According to r2SCAN, Ti4PdAg [Cmmm] has a lowest Γ-point phonon frequency excluding acoustic modes (imaginary reported as negative) of -29.98 cm⁻¹.
According to PBEsol, KAlS3 [Cmc21] has a lowest Γ-point phonon frequency excluding acoustic modes (imaginary reported as negative) of -146.1 cm⁻¹.
According to WC, Na2Li2CaP2 [R-3m] has a lowest Γ-point phonon frequency excluding acoustic modes (imaginary reported as negative) of 129.3 cm⁻¹.
At the PET-OMAD-S (machine-learned potential) level, Ag2CdPbSe2Te2 [Fmm2] shows a lowest Γ-point phonon frequency excluding acoustic modes (imaginary reported as negative) of 24.95 cm⁻¹.
According to PET-MAD-S 1.6 (machine-learned potential), In3PAsSb [Imm2] has a lowest Γ-point phonon frequency excluding acoustic modes (imaginary reported as negative) of 47.24 cm⁻¹, a mean κ_lat (T = 300 K) of 13.01 W/m·K and a mean phonon thermal conductivity κph at room temperature, excluding phonon-isotope scattering of 13.05 W/m·K.
At the PET-OMat-S (machine-learned potential) level, Hg2MgZn3S6 [Cm] (+4.5% shear strain between [001] and [010]) shows a lowest Γ-point phonon frequency excluding acoustic modes (imaginary reported as negative) of 22.35 cm⁻¹.
According to PET-OMAD-S (machine-learned potential), Mg2Zn2S3Te [P3m1] has a lowest Γ-point phonon frequency excluding acoustic modes (imaginary reported as negative) of 44.73 cm⁻¹, a mean κ_lat (T = 300 K) of 4.765 W/m·K, a κL perpendicular to c at room temperature of 5.567 W/m·K, a κL along the c axis at room temperature of 3.163 W/m·K and a mean phonon thermal conductivity κph at room temperature, excluding phonon-isotope scattering of 4.907 W/m·K.
According to HSE06, V5Mo2 [I4/mmm] has a lowest Γ-point phonon frequency excluding acoustic modes (imaginary reported as negative) of -35.07 cm⁻¹.
According to PBEsol, Zn2Ge2P3Sb [C2] (-1.2% uniaxial strain along [010]) has a lowest Γ-point phonon frequency excluding acoustic modes (imaginary reported as negative) of 73.42 cm⁻¹.
At the r2SCAN level, InAl2N3 [I-4m2] shows a lowest Γ-point phonon frequency excluding acoustic modes (imaginary reported as negative) of 161.4 cm⁻¹, a mean κ_lat (T = 300 K) of 97.20 W/m·K, a κL perpendicular to c at room temperature of 118.1 W/m·K and a mean phonon thermal conductivity κph at room temperature, excluding phonon-isotope scattering of 97.86 W/m·K.
At the PBEsol level, Al5PAs2Sb2 [Imm2] shows a lowest Γ-point phonon frequency excluding acoustic modes (imaginary reported as negative) of 57.32 cm⁻¹.
At the PBEsol level, Yb6NbO12 [R-3] shows a lowest Γ-point phonon frequency excluding acoustic modes (imaginary reported as negative) of 93.07 cm⁻¹.
At the PBEsol level, C15 LaRh2 [Fd-3m] shows a lowest Γ-point phonon frequency excluding acoustic modes (imaginary reported as negative) of 61.94 cm⁻¹.
According to HSE06, Al3W2Mo [P2/m] has a lowest Γ-point phonon frequency excluding acoustic modes (imaginary reported as negative) of 78.86 cm⁻¹.
At the HSE06 level, Y3Zn2CdIn6 [C2/m] (+2% uniaxial strain along [010]) shows a lowest Γ-point phonon frequency excluding acoustic modes (imaginary reported as negative) of 45.21 cm⁻¹.
According to PBEsol, Ir2Co5NiGe4 [Fmm2] has a lowest Γ-point phonon frequency excluding acoustic modes (imaginary reported as negative) of 14.52 cm⁻¹.
At the PBEsol level, La4Zn2O [I4/mmm] shows a lowest Γ-point phonon frequency excluding acoustic modes (imaginary reported as negative) of 51.78 cm⁻¹, an e-ph resistivity at room temperature (I ∥ ab) of 42.05 μΩ-cm, a 300 K lattice-scattering resistivity along c of 56.98 μΩ-cm, an electron-phonon mass enhancement parameter λ of 0.371 and an electronic MFP λe (T = 300 K) of 4.794 nm.
At the MACE-MPA-0 (machine-learned potential) level, Au2HgGeS2Te2 [C2] (remark: doubtful: it relaxed to a cell whose proportions differ from the given one's by over 8%) shows a lowest Γ-point phonon frequency excluding acoustic modes (imaginary reported as negative) of 22.17 cm⁻¹.
At the r2SCAN level, CsRbH2Te2 [Pm] shows a lowest Γ-point phonon frequency excluding acoustic modes (imaginary reported as negative) of 19.79 cm⁻¹, an average electronic part of the relative permittivity of 3.117 and a long-wavelength refractive index n∞ averaged over polarisation directions of 1.766.
According to r2SCAN, chalcopyrite silver aluminium selenide has a lowest Γ-point phonon frequency excluding acoustic modes (imaginary reported as negative) of 27.74 cm⁻¹, an average electronic part of the relative permittivity of 6.099 and a long-wavelength refractive index n∞ averaged over polarisation directions of 2.470. In experiments on it, the refractive index is 2.47 (chalcopyrite).
According to PET-OMAD-S (machine-learned potential), ZrIr2In [Fm-3m] has a lowest Γ-point phonon frequency excluding acoustic modes (imaginary reported as negative) of 104.8 cm⁻¹.
At the r2SCAN level, Si5GeSn4 [R3m] shows a lowest Γ-point phonon frequency excluding acoustic modes (imaginary reported as negative) of 41.09 cm⁻¹.
According to r2SCAN, VCr2 [C2/m] has a lowest Γ-point phonon frequency excluding acoustic modes (imaginary reported as negative) of 231.9 cm⁻¹.
At the PBEsol level, Na2CuSiS2Se2 [Fmm2] shows a lowest Γ-point phonon frequency excluding acoustic modes (imaginary reported as negative) of 71.59 cm⁻¹.